Simulation summary

With optB88-vdW, we obtain for Sc2Ir3Pb2 (R3m, rhombohedral) (same cell size and shape as Sc2Ir3Sn2) a density of states within about 0.2 eV of the Fermi level of 0.375 states/eV per atom.